{"formula": "zinc blende GaAs", "case": "substitutional Mo on the Ga site (Mo(Ga)), charge -1, no free-carrier scattering, 1e20 defects/cm³, 300 K, relaxation-time approximation", "xc": "PBEsol (partly with r2SCAN force constants) + T-matrix and Boltzmann transport", "remark": "the same calculation in r2SCAN missed its lab check on dopants that give free carriers; the defect's scattering is probably a little low; the change in the bonds probably reaches beyond the atoms calculated; from a small supercell, whose images affect the defect strongly; sensitive to a small gap between the defect's levels", "ν at 50% cumulative κ_L [THz]": 1.4, "phonon mean-free-path threshold below which 50% of heat conduction occurs [nm]": 240}
{"formula": "zinc blende InP", "sg": "#216", "case": "substitutional Te on the P site (Te(P)), charge +1, no free-carrier scattering, 1e20 defects/cm³, 300 K, relaxation-time approximation", "xc": "HSE06 (partly with r2SCAN force constants) + T-matrix and Boltzmann transport", "remark": "the same calculation in r2SCAN missed its lab check on dopants that give free carriers; the defect's scattering is probably a little low", "ν at 50% cumulative κ_L [THz]": 1.2, "phonon mean-free-path threshold below which 50% of heat conduction occurs [nm]": 300}
{"formula": "zinc indium gallium oxide (ZnInGaO4)", "sg": "R3m", "case": "B substituting for Zn, modeled as ordered, q = +1 defects at 1E20/cm³, 300 K, single-mode relaxation-time approximation, no phonon scattering by electrons or holes", "xc": "r2SCAN + T-matrix and Boltzmann transport", "remark": "this method missed its lab check on dopants that give free carriers; the defect's scattering is probably a little low; the real, disordered material conducts heat much less well", "ν at 50% cumulative κ_L [THz]": 1.3, "phonon mean-free-path threshold below which 50% of heat conduction occurs [nm]": 280}
{"formula": "β-Si3N4", "case": "substitutional P on the N site (P(N)), 6h N site, neutral, P relaxed off the site, 1e20 defects/cm³, 300 K, relaxation-time approximation", "xc": "r2SCAN + T-matrix and Boltzmann transport", "remark": "this method missed its lab check; may not be converged in the phonon mesh; this method makes the pure crystal's conductivity far too high", "ν at 50% cumulative κ_L [THz]": 3.2, "phonon mean-free-path threshold below which 50% of heat conduction occurs [nm]": 370}
{"formula": "B1 MgO", "case": "substitutional Ti on the Mg site (Ti(Mg)), charge +2, no free-carrier scattering, 1e20 defects/cm³, 300 K, relaxation-time approximation", "xc": "r2SCAN + T-matrix and Boltzmann transport", "remark": "this method missed its lab check on dopants that give free carriers; the defect's scattering is probably a little low", "ν at 50% cumulative κ_L [THz]": 5.6, "phonon mean-free-path threshold below which 50% of heat conduction occurs [nm]": 37}
{"formula": "cubic AlSb", "case": "substitutional In on the Al site (In(Al)), neutral, 1e20 defects/cm³, 300 K, relaxation-time approximation", "xc": "PBEsol (partly with r2SCAN force constants) + T-matrix and Boltzmann transport", "remark": "the same calculation in r2SCAN missed its lab check", "ν at 50% cumulative κ_L [THz]": 1.1, "phonon mean-free-path threshold below which 50% of heat conduction occurs [nm]": 240}
{"formula": "3C-SiC", "case": "substitutional Pt on the C site (Pt(C)), charge +2, no free-carrier scattering, 1e20 defects/cm³, 300 K, relaxation-time approximation", "xc": "r2SCAN + T-matrix and Boltzmann transport", "remark": "this method missed its lab check on dopants that give free carriers; the defect's scattering is probably a little low", "ν at 50% cumulative κ_L [THz]": 5.8, "phonon mean-free-path threshold below which 50% of heat conduction occurs [nm]": 150}
{"formula": "bixbyite In2O3", "case": "300 K, relaxation-time approximation", "xc": "PBEsol (partly with r2SCAN force constants) + Boltzmann transport (3- and 4-phonon and isotope scattering)", "ν at 10% cumulative κ_L [THz]": 0.45, "ν at 50% cumulative κ_L [THz]": 1.5, "ν at 90% cumulative κ_L [THz]": 3.9}
{"formula": "α-Al2O3", "sg": "R-3c", "case": "interstitial C, charge +4, no free-carrier scattering, 1e20 defects/cm³, 300 K, relaxation-time approximation", "xc": "PBEsol (partly with r2SCAN force constants) + T-matrix and Boltzmann transport", "remark": "the same calculation in r2SCAN missed its lab check on dopants that give free carriers; the defect's scattering is probably a little low", "ν at 50% cumulative κ_L [THz]": 3.8, "phonon mean-free-path threshold below which 50% of heat conduction occurs [nm]": 73}
{"formula": "cubic BAs", "case": "substitutional Be on the B site (Be(B)), charge -1, no free-carrier scattering, 1e20 defects/cm³, 300 K, relaxation-time approximation", "xc": "r2SCAN + T-matrix and Boltzmann transport", "remark": "this method missed its lab check on dopants that give free carriers", "ν at 50% cumulative κ_L [THz]": 4.4, "phonon mean-free-path threshold below which 50% of heat conduction occurs [nm]": 310}
{"formula": "wurtzite BeO", "sg": "#186", "case": "substitutional N on the O site (N(O)), charge -1, no free-carrier scattering, 1e20 defects/cm³, 300 K, relaxation-time approximation", "xc": "r2SCAN + T-matrix and Boltzmann transport", "remark": "this method missed its lab check on dopants that give free carriers; the defect's scattering is probably a little low; the change in the bonds probably reaches beyond the atoms calculated", "ν at 50% cumulative κ_L [THz]": 10, "phonon mean-free-path threshold below which 50% of heat conduction occurs [nm]": 77}
{"formula": "wurtzite AlN", "sg": "P63mc", "case": "interstitial B, charge +3, no free-carrier scattering, 1e20 defects/cm³, 300 K, relaxation-time approximation", "xc": "PBEsol (partly with r2SCAN force constants) + T-matrix and Boltzmann transport", "remark": "the same calculation in r2SCAN missed its lab check on dopants that give free carriers; the defect's scattering is probably a little low; from a small supercell, whose images affect the defect strongly", "ν at 50% cumulative κ_L [THz]": 2.8, "phonon mean-free-path threshold below which 50% of heat conduction occurs [nm]": 650}